Simulation summary

rev-vdW-DF2 run on Ge(100)-(2×1), with one SH and one H on each dimer, and every SH on the same side of the row, band of the symmetric N-C stretch of CH3 bonded to N (3 modes per cell) at the reacting site after the step S-H* + Hf(NMe2)4 → S-Hf(NMe2)3* + HNMe2, 1.3 nm² cell (remark: not checked against measurements; the product may have lower forms) finished: infrared intensity (per cell, field normal to the surface) = 28 km/mol
optB88-vdW//rev-vdW-DF2 run on the reaction Ir(MeCp)(cod)* → Ir(cyclo[C(CH2)CHCHCHCH])(cod)* + H* on Ir(111) precovered with 7.4 O per nm², 1.61 nm² cell, cod: 1,5-cyclooctadiene (remark: the same calculation in rev-vdW-DF2 missed its lab check on clean surfaces' barriers; any barrier to entering the layer is left out) finished: energy of the transition state relative to the gas-phase reactant = -0.27 eV
r²SCAN on HSE06 geometries run on AlN, V_N-Zn_Al complex, charge -1, spin 1/2, about Cs symmetry, nucleus: N with 4 Al at 1.87 to 1.91 Å, 4.84 Å from the atom with the most spin, mean of 2 alike (remark: in a test radical the isotropic part was over 25% off the all-electron value) finished: isotropic ¹⁴N hyperfine coupling a = 18.8 MHz, axial ¹⁴N hyperfine coupling b (A∥ = a + 2b) = 1.70 MHz
DD-PBE0 run on diffusion of the O self-interstitial along the (120) twin boundary in monoclinic HfO2, charge -2 (remark: the same calculation in r2SCAN missed its lab check; no finite-size charge correction) finished: migration barrier (along [001]) = 0.32 eV